Calculated properties

PBEsol gives the (110) surface of GeSiO4 (I41md) (6.5 Å film) an E_vac − E_CBM of 5.47 eV.
PBEsol gives ordered Si1.5Ge0.5C (Imm2, orthorhombic) a unit-cell parameter a of 3.205 Å, a cell length b of 10.13 Å, a unit-cell edge length c of 4.817 Å, a volumetric mass density of 3.841 g/cm^3, a nearest-neighbor distance averaged over all atoms of 1.984 Å and a separation of the closest pair of atoms of 1.911 Å.
PBE predicts that orthorhombic Ti3Sn has a DOS near E_F (about ±0.2 eV) of 0.934 states/eV per atom.
revTPSS gives In2Ga6P6SbAs (P1, triclinic) a formation energy per atom of -0.25 eV atom⁻¹.